Simulation summary

When the neutral silver vacancy in Ag2 Be1 Ge1 Se4 (I-4, tetragonal) is calculated with DFT-r2SCAN, the vacancy-induced Δμ_tot is 0.00 μB.